Calculated properties

- La4Ir6O19 (space group I23): r2SCAN (remark: the magnetic order is undecided) net spin moment 0.00 Bohr magnetons per atom